## Ca2Ba2SbAsO [I4mm]
r2SCAN+rVV10 and r2SCAN results
remark: signs depend on the cell's orientation
piezoelectric coefficient e15: 0.00 C/m²
piezoelectric coefficient e31: -0.17 C/m²
piezoelectric coefficient e33: 0.33 C/m²

## MgCu2SiTe3S [Cm]
r2SCAN+rVV10 and r2SCAN results
remark: signs depend on the cell's orientation
piezoelectric coefficient e31: -0.05 C/m²
piezoelectric coefficient e32: 0.09 C/m²
piezoelectric coefficient e33: 0.12 C/m²
piezoelectric coefficient e35: 0.03 C/m²

## CAs2O5 [P1]
r2SCAN+rVV10 and r2SCAN results
remark: signs depend on the cell's orientation
piezoelectric coefficient e21: 0.03 C/m²
piezoelectric coefficient e22: 0.43 C/m²
piezoelectric coefficient e23: -0.05 C/m²
piezoelectric coefficient e24: -0.05 C/m²
piezoelectric coefficient e25: -0.18 C/m²
piezoelectric coefficient e26: -0.27 C/m²

## Sn3GeS4 [Pm]
r2SCAN+rVV10 and r2SCAN results
remark: signs depend on the cell's orientation
piezoelectric coefficient e11: 0.27 C/m²
piezoelectric coefficient e12: 0.12 C/m²
piezoelectric coefficient e13: -0.05 C/m²
piezoelectric coefficient e15: -0.08 C/m²
piezoelectric coefficient e24: 0.00 C/m²
piezoelectric coefficient e26: 0.32 C/m²

## Al3Sr3Ge2SbO14 [P321]
r2SCAN meta-GGA results
remark: signs depend on the cell's orientation
piezoelectric coefficient e11: -0.41 C/m²
piezoelectric coefficient e14: 0.02 C/m²

## Cr2Bi6O15 [Ccc2]
r2SCAN meta-GGA results
remark: signs depend on the cell's orientation
piezoelectric coefficient e15: -0.19 C/m²
piezoelectric coefficient e24: -0.13 C/m²
piezoelectric coefficient e31: -0.44 C/m²
piezoelectric coefficient e32: -0.86 C/m²
piezoelectric coefficient e33: -1.53 C/m²

## Sn3CaS4 [Pm]
r2SCAN+rVV10 and r2SCAN results
remark: signs depend on the cell's orientation
piezoelectric coefficient e31: 0.28 C/m²
piezoelectric coefficient e32: -0.11 C/m²
piezoelectric coefficient e33: -0.35 C/m²
piezoelectric coefficient e35: 0.09 C/m²

## Bi6ZrO16P2 [C2]
r2SCAN meta-GGA results
remark: signs depend on the cell's orientation
piezoelectric coefficient e34: 0.98 C/m²
piezoelectric coefficient e36: -0.56 C/m²

## SnHfSi2O7 [C2]
r2SCAN meta-GGA results
remark: signs depend on the cell's orientation
piezoelectric coefficient e34: -0.01 C/m²
piezoelectric coefficient e36: -0.15 C/m²

## La5SrF17 [P1]
r2SCAN meta-GGA results
remark: signs depend on the cell's orientation
piezoelectric coefficient e11: -0.15 C/m²
piezoelectric coefficient e12: 0.29 C/m²
piezoelectric coefficient e13: 0.09 C/m²
piezoelectric coefficient e14: -0.18 C/m²
piezoelectric coefficient e15: -0.26 C/m²
piezoelectric coefficient e16: 0.05 C/m²

## Zr4Sr4O11 [P1]
r2SCAN meta-GGA results
remark: signs depend on the cell's orientation
piezoelectric coefficient e21: 0.27 C/m²
piezoelectric coefficient e22: 0.61 C/m²
piezoelectric coefficient e23: 0.16 C/m²
piezoelectric coefficient e24: -0.25 C/m²
piezoelectric coefficient e25: -0.10 C/m²
piezoelectric coefficient e26: 0.24 C/m²

## SrCoRuO6 [P312]
r2SCAN+U and HSE06 results
remark: signs depend on the cell's orientation
piezoelectric coefficient e14: -0.13 C/m²
piezoelectric coefficient e22: -0.32 C/m²

## GaCuGeTe4 [I-4]
r2SCAN+rVV10 and r2SCAN results
remark: signs depend on the cell's orientation
piezoelectric coefficient e14: -0.04 C/m²
piezoelectric coefficient e15: 0.17 C/m²
piezoelectric coefficient e31: 0.12 C/m²
piezoelectric coefficient e36: -0.11 C/m²

## In3CuSe5 [P1]
r2SCAN+rVV10 and r2SCAN results
remark: signs depend on the cell's orientation
piezoelectric coefficient e11: -0.03 C/m²
piezoelectric coefficient e12: 0.12 C/m²
piezoelectric coefficient e13: -0.12 C/m²
piezoelectric coefficient e14: 0.11 C/m²
piezoelectric coefficient e15: 0.07 C/m²
piezoelectric coefficient e16: 0.04 C/m²

## V5CdTl4O15Cl [P4]
r2SCAN meta-GGA results
remark: signs depend on the cell's orientation
piezoelectric coefficient e14: -0.08 C/m²
piezoelectric coefficient e15: -0.21 C/m²
piezoelectric coefficient e31: -0.18 C/m²
piezoelectric coefficient e33: -0.57 C/m²

## SrBaSi4O4N4 [P1]
r2SCAN meta-GGA results
remark: signs depend on the cell's orientation
piezoelectric coefficient e21: -0.02 C/m²
piezoelectric coefficient e22: 0.15 C/m²
piezoelectric coefficient e23: 0.09 C/m²
piezoelectric coefficient e24: 0.01 C/m²
piezoelectric coefficient e25: -0.01 C/m²
piezoelectric coefficient e26: -0.16 C/m²

## Zn2SnSiAs4 [I-42m]
r2SCAN meta-GGA results
remark: signs depend on the cell's orientation
piezoelectric coefficient e14: 0.10 C/m²
piezoelectric coefficient e36: -0.04 C/m²

## Ba12Cl5F19 [P-62m]
r2SCAN meta-GGA results
remark: signs depend on the cell's orientation
piezoelectric coefficient e11: 0.08 C/m²

## GaEr3S6 [Cmc2_1]
r2SCAN meta-GGA results
remark: signs depend on the cell's orientation
piezoelectric coefficient e15: 0.07 C/m²
piezoelectric coefficient e24: -0.01 C/m²
piezoelectric coefficient e31: -0.09 C/m²
piezoelectric coefficient e32: -0.20 C/m²
piezoelectric coefficient e33: 0.14 C/m²

## HfV2O6 [Cm]
r2SCAN+U and HSE06 results
remark: signs depend on the cell's orientation
piezoelectric coefficient e11: -0.24 C/m²
piezoelectric coefficient e12: 0.42 C/m²
piezoelectric coefficient e13: -0.02 C/m²
piezoelectric coefficient e15: 0.69 C/m²
piezoelectric coefficient e24: 1.19 C/m²
piezoelectric coefficient e26: 0.48 C/m²

## AlAgGeO4 [I-4]
r2SCAN meta-GGA results
remark: signs depend on the cell's orientation
piezoelectric coefficient e14: -0.21 C/m²
piezoelectric coefficient e15: -0.14 C/m²
piezoelectric coefficient e31: -0.35 C/m²
piezoelectric coefficient e36: -0.24 C/m²

## CrSnRuO6 [P42nm]
PBEsol+U results
remark: signs depend on the cell's orientation
piezoelectric coefficient e15: 0.23 C/m²
piezoelectric coefficient e31: 0.32 C/m²
piezoelectric coefficient e33: 0.06 C/m²

## Ag2BaGeTeS3 [P1]
r2SCAN+rVV10 and r2SCAN results
remark: signs depend on the cell's orientation
piezoelectric coefficient e11: -0.48 C/m²
piezoelectric coefficient e12: -0.08 C/m²
piezoelectric coefficient e13: -0.35 C/m²
piezoelectric coefficient e14: 0.06 C/m²
piezoelectric coefficient e15: 0.05 C/m²
piezoelectric coefficient e16: 0.07 C/m²

## Mg2B24C [P-4n2]
r2SCAN meta-GGA results
remark: signs depend on the cell's orientation
piezoelectric coefficient e15: -0.64 C/m²
piezoelectric coefficient e31: -0.51 C/m²